Computed values

Q: What does DFT (r2SCAN) give for substitutional N on the O site in amorphous In-Zn-O (In:Zn = 1:5) (charge +1, as N bonded to an O, with O bonded to In at 2.08 Å, In at 2.24 Å, and N bonded to Zn at 1.94 Å, Zn at 1.97 Å, Zn at 2.02 Å) (remark: a learned potential made the glass; in a larger cell the conduction band may take its electrons)?
A: The R_O-N is 1.537 Å, the maximum harmonic wavenumber ν̃_max of the defect atoms, host held fixed is 729 cm⁻¹, the AIM charge q(O) of that atom is -0.92 e and the AIM charge q(N) of that atom is -0.85 e.